DFT results

YGa2 intermetallic (P6/mmm) by DFT (r2SCAN) -> DOS near EF (about ±0.2 eV) 0.354 states/eV per atom, mean Fermi speed 6.856 10⁵ m/s, isotropically averaged Drude plasma energy 4.781 eV, Drude ħω_p (ab-plane component) 5.042 eV, Drude ħω_p (c-axis component) 4.211 eV, direction-averaged ρλ 15.55 10⁻¹⁶ Ω m²
AlB2-type ZrB2 (P6/mmm) by DFT (r2SCAN) -> DOS near EF (about ±0.2 eV) 0.100 states/eV per atom